DFT results

compound, symmetry, case, functional, remark, E_surf [J/m^2]
SrAg2Sn2, I4/mmm, (101) surface, r²SCAN+rVV10, -, 0.89
Hf₂Mn₃Ni(101̄1) surface, R3̄m, -, r²SCAN, -, 2.05
ordered Cu₂MgGeTe₃.₇₅S₀.₂₅(101̄) surface, Cm, -, r²SCAN, may be polar, 0.42
Fe₂CoSn₃(041) surface, Cmmm, -, r²SCAN, -, 1.05
Ba₃SrNb₂O₉(101̄2) surface, P3̄m1, -, r²SCAN, may be polar, 1.11
Bi₂MoO₆(110) surface, Aea2, -, r²SCAN, -, 0.57
tausonite (SrTiO₃), -, (001) facet, r²SCAN+rVV10, -, 1.46
MnCoAl5, Cmcm, (001) surface, r²SCAN, -, 1.60
CaB₄(201) surface, P4/mbm, -, r²SCAN, -, 1.84
Ti6ON5, C2/m, (10-1) surface, r²SCAN+rVV10, -, 1.80
CuIn₃₁Sn₁₆Se₁₆(110) surface, P2, -, r²SCAN+rVV10, -, 0.49
Cs₈Hg₇TiH₈F₄₈(110) surface, Cm, -, r²SCAN, -, 0.21
Y4UPd15, P4/mmm, (100) surface, r²SCAN, -, 1.68
CuHg₂GaSe₄(103) surface, I4̄, -, r²SCAN+rVV10, -, 0.49
Ta3Ni7, P-1, "(010) surface, no spin", r²SCAN, -, 2.84
Zr₄GaP(111) surface, P4/mcc, -, r²SCAN+rVV10, -, 2.12
AgZn₂InTe₄(102) surface, I4̄2m, -, r²SCAN, -, 0.30
RbP₃O₈(001) surface, Pc, -, r²SCAN, -, 0.25
TlSn₂Se₃(103) surface, Immm, -, RPBE, -, 0.02
La₅IrPb₂(110) surface, Pbam, -, r²SCAN+rVV10, -, 1.02
AgCdInS₃(011) surface, C222₁, -, r²SCAN+rVV10, -, 0.58
ordered AgGa₀.₅Al₀.₅Te₂(102) surface, I4̄, -, r²SCAN, -, 0.34
Li₂Ba₂HfS₅(311̄) surface, C2/m, -, r²SCAN, -, 0.39
CaLaCu₄(011) surface, Imm2, -, r²SCAN, -, 0.80